DFT results

Na2CdI4 (space group I-42m) by PET-OMat-S (machine-learned potential) (remark: without LO-TO splitting) => top optical phonon 145 cm⁻¹
CaAgInSe3 (space group Cm) by MACE-MPA-0 (machine-learned potential) (remark: without LO-TO splitting) => top optical phonon 209 cm⁻¹
MgAgF4 (space group I4/mcm) by PET-MAD-S 1.6 (machine-learned potential) (remark: without LO-TO splitting) => top optical phonon 492 cm⁻¹
GaB2As3 (space group Imm2) by r2SCAN (remark: without LO-TO splitting) => top optical phonon 643 cm⁻¹